With DFT (r2SCAN), we obtain for an O atom (bonded to 2 In and 2 Zn; 3.32 Å from the defect) at an O vacancy (charge 0; the missing O was bonded to 2 In and 1 Zn; nearest metals In at 1.6 Å, In at 1.7 Å, Zn at 2.2 Å, Ga at 3.2 Å and Zn at 3.3 Å) in low-density amorphous InGaZnO4 (5.24 g/cm³) (remark: not checked against measurements; a learned potential made the glass; with the core hole its sign may differ) an initial-state O 1s binding energy relative to the average for oxygen in the defect-free film of -0.14 eV and an initial-state O 1s core-level binding energy shift relative to the same atom in the defect-free structure of -0.04 eV.